First-principles data

compound	space group	method	E<sub>form</sub> [eV/atom]
CeZn3Al6	P-6m2	DFT-r2SCAN	-0.2
rhombohedral LuAgOSe	R-3m	r²SCAN+rVV10	-2.1
rhombohedral Nb<sub>2</sub>Be<sub>3</sub>Al	R-3m	DFT-r2SCAN	-0.3
hexagonal Co<sub>2</sub>IrPd<sub>2</sub>	P-6m2	DFT-r2SCAN	0.0
monoclinic Gd<sub>2</sub>NiSi<sub>2</sub>	C2/m	DFT-r2SCAN	-0.8
orthorhombic strontium stannate	Imma	r²SCANh	-2.5
ScRhP	Pnma	DFT-PBE	-1.3
monoclinic Na<sub>6</sub>(C<sub>2</sub>)(CN<sub>2</sub>)<sub>2</sub>	C2/m	DFT-r2SCAN	-0.4
orthorhombic KNaPtH<sub>4</sub>	Pmmm	DFT-HSE06	-0.4
alpha-silver metavanadate	-	DFT-PBEsol	-1.7
orthorhombic HfOsSi	Pnma	DFT-r2SCAN	-0.9
Rb2MnCl2F4	I4/mmm	r²SCAN+U	-2.5